First-principles data

crystal, space group, method, elastic-constant Debye temperature T_D [K]
BaSrTiPbO₆, "Pmm2, No. 25", SevenNet-0 (machine-learned potential), 379.9